## Ti2In2N (R-3m, No. 166)
r2SCAN+rVV10 results
D(E) averaged from about 0.2 eV below to about 0.2 eV above E_F: 0.532 states/eV per atom

## Hf4PdCu (P4/mmm, No. 123)
r2SCAN results
D(E) averaged from about 0.2 eV below to about 0.2 eV above E_F: 0.630 states/eV per atom

## PtAg2Cu4 (11-20) (R3m, No. 160), 5.4 Å thick layer
r2SCAN results
D(E) averaged from about 0.2 eV below to about 0.2 eV above E_F: 0.365 states/eV per atom

## WSi2C3 (Imm2), (010) surface, 4.8 Å film
PBEsol results
D(E) averaged from about 0.2 eV below to about 0.2 eV above E_F: 0.138 states/eV per atom

## Pd4Cu3Sn2 (C2/m)
PBEsol results
D(E) averaged from about 0.2 eV below to about 0.2 eV above E_F: 0.291 states/eV per atom
VRH shear modulus G: 48.97 GPa
Young's modulus (Voigt–Reuss–Hill average): 133.7 GPa
Poisson's ratio ν_H in the Hill approximation: 0.365
polycrystalline longitudinal sound velocity: 4.634 km/s
speed of sound (shear waves, polycrystal): 2.138 km/s

## Hf2CN (110) (P4/nmm, No. 129), 9.1 Å thick layer
PBEsol results
D(E) averaged from about 0.2 eV below to about 0.2 eV above E_F: 0.144 states/eV per atom

## WRhPt (Imm2, No. 44)
PBEsol results
D(E) averaged from about 0.2 eV below to about 0.2 eV above E_F: 0.583 states/eV per atom
mean magnitude of the group velocity on the Fermi surface: 5.756 10⁵ m/s

## Ba5Mg (C2/m)
HSE06 results
D(E) averaged from about 0.2 eV below to about 0.2 eV above E_F: 1.201 states/eV per atom

## WCu4Al3 (P4/mmm), (110) surface, 7.8 Å film
HSE06 results
D(E) averaged from about 0.2 eV below to about 0.2 eV above E_F: 0.201 states/eV per atom

## Ta3NbV (C2/m), (010) surface, 6.8 Å film
r2SCAN results
D(E) averaged from about 0.2 eV below to about 0.2 eV above E_F: 1.327 states/eV per atom

## La4Sn2O (100) (I4/mmm, No. 139), 9.6 Å thick layer
r2SCAN results
D(E) averaged from about 0.2 eV below to about 0.2 eV above E_F: 1.125 states/eV per atom

## RuRh2Pt (100) (I4/mmm, No. 139), 7.6 Å thick layer
LDA results
D(E) averaged from about 0.2 eV below to about 0.2 eV above E_F: 1.709 states/eV per atom

## WMoGe2 (P-6m2), (11-20) surface, 7.9 Å film
optB88-vdW results
D(E) averaged from about 0.2 eV below to about 0.2 eV above E_F: 0.334 states/eV per atom

## PdNiSn2 (P-3m1)
PBEsol results
D(E) averaged from about 0.2 eV below to about 0.2 eV above E_F: 0.494 states/eV per atom
mean magnitude of the group velocity on the Fermi surface: 7.409 10⁵ m/s
VRH shear modulus G: 43.55 GPa
Young's modulus (Voigt–Reuss–Hill average): 117.1 GPa
C11: 160.9 GPa
C12: 111.5 GPa

## Mo4BSi (101) (P4/mcc, No. 124), 9.2 Å thick layer
r2SCAN results
D(E) averaged from about 0.2 eV below to about 0.2 eV above E_F: 0.537 states/eV per atom

## Y2CrMoCSi2 (Cm), (010) surface, 9.3 Å film
vdW-DF2 results
D(E) averaged from about 0.2 eV below to about 0.2 eV above E_F: 0.565 states/eV per atom

## SrZn2Al2, (100)-oriented film, around 8 Å in thickness, indices relative to the ordered structure's axes, outermost Al exchanged for Ga
PBEsol results
remark: doubtful
D(E) averaged from about 0.2 eV below to about 0.2 eV above E_F: 0.466 states/eV per atom

## Ti5Pt4Pd (P4/mmm)
r2SCAN results
D(E) averaged from about 0.2 eV below to about 0.2 eV above E_F: 1.028 states/eV per atom

## ZrMo4 (I4/m)
HSEsol results
D(E) averaged from about 0.2 eV below to about 0.2 eV above E_F: 0.445 states/eV per atom

## Y3ScAl4 (110) (P4/mmm, No. 123), 12.4 Å thick layer
mBEEF results
D(E) averaged from about 0.2 eV below to about 0.2 eV above E_F: 0.484 states/eV per atom

## Ca2Pd6Sb3 (10-10) (P-62m, No. 189), 13.2 Å thick layer
optB88-vdW results
D(E) averaged from about 0.2 eV below to about 0.2 eV above E_F: 0.444 states/eV per atom

## Sc3Zn4Si2 (P-62m, No. 189)
r2SCAN results
D(E) averaged from about 0.2 eV below to about 0.2 eV above E_F: 0.343 states/eV per atom

## ordered PdIn0.5Ga0.5 (P4/mmm, No. 123)
HSE06 results
D(E) averaged from about 0.2 eV below to about 0.2 eV above E_F: 0.289 states/eV per atom
mean magnitude of the group velocity on the Fermi surface: 9.812 10⁵ m/s

## CaAlSi (100) (I41md, No. 109), 6.3 Å thick layer
PBEsol results
D(E) averaged from about 0.2 eV below to about 0.2 eV above E_F: 0.702 states/eV per atom

## FeCo4Pt (10-10) (P6/mmm, No. 191), 6.9 Å thick layer
HSE06 results
D(E) averaged from about 0.2 eV below to about 0.2 eV above E_F: 0.258 states/eV per atom
spin polarisation near the Fermi level: -25.11 %
maximum spin magnetic moment on a single atom: 3.363 μ_B

## Ti6CuTe2, (10-10)-oriented film, around 12 Å in thickness, indices relative to the ordered structure's axes, outermost Ti exchanged for Zr
LDA results
D(E) averaged from about 0.2 eV below to about 0.2 eV above E_F: 1.261 states/eV per atom
spin polarisation near the Fermi level: -0.07 %
maximum spin magnetic moment on a single atom: 0.128 μ_B

## TaRuCu2 (100) (I4/mmm, No. 139), 3.6 Å thick layer
PBEsol results
D(E) averaged from about 0.2 eV below to about 0.2 eV above E_F: 0.715 states/eV per atom

## Zr2Co2Au (101) (P4/mbm, No. 127), 10.3 Å thick layer
r2SCAN results
D(E) averaged from about 0.2 eV below to about 0.2 eV above E_F: 0.755 states/eV per atom

## WTi3Mo2C6 (C2/m), (100) surface, 13.7 Å film
r2SCAN results
D(E) averaged from about 0.2 eV below to about 0.2 eV above E_F: 0.374 states/eV per atom

## BaCuBi (I41md, No. 109)
WC results
D(E) averaged from about 0.2 eV below to about 0.2 eV above E_F: 0.115 states/eV per atom

## Y2CoAl (P4/mmm), (110) surface, 9.6 Å film
WC results
D(E) averaged from about 0.2 eV below to about 0.2 eV above E_F: 0.952 states/eV per atom
spin polarisation near the Fermi level: -11.60 %
maximum spin magnetic moment on a single atom: 0.850 μ_B

## Pd4AuZn5 (P4/mmm), (110) surface, 8.1 Å film
r2SCAN results
remark: doubtful
D(E) averaged from about 0.2 eV below to about 0.2 eV above E_F: 0.402 states/eV per atom